First-principles data

N12-SX predicts that monoclinic RuPSe (P2<sub>1</sub>/c, monoclinic) (at 9 GPa) has a calculated band gap of 0.95 eV. HSE gives cubic Y-Ga-Ag compound Y<sub>2</sub>GaAg (Fm-3m, cubic) a calculated band gap of 0.00 eV.